DFT results

K2NbVCl6 (P-3m1) / HSE06 hybrid DFT / calculated least direct gap: 2.79 eV
Ba3MnO4 (P-1) / r²SCAN+U / calculated least direct gap: 2.45 eV
GeS2 (germanium disulphide) (Fdd2) / HSEsol / calculated least direct gap: 3.65 eV / density: 2.76 g/cm³ / energy above competing phases: -114 meV/atom [experimental value: density = 2.94 g/cm³ (orthorhombic, single crystal)]
RbICl2 (R-3m) / HSE06 hybrid DFT / calculated least direct gap: 3.54 eV
RbIrCl6 (R-3m) / r²SCAN+rVV10 / calculated least direct gap: 0.29 eV
K2NiH4 (I4/mmm) / HSE06 hybrid DFT / calculated least direct gap: 3.08 eV
TiNb2Br7 (I4/mmm) / HSE06 hybrid DFT / calculated least direct gap: 1.23 eV
ordered Cs0.75Li0.25Pb (Cmcm) / HSE06 hybrid DFT / calculated least direct gap: 0.89 eV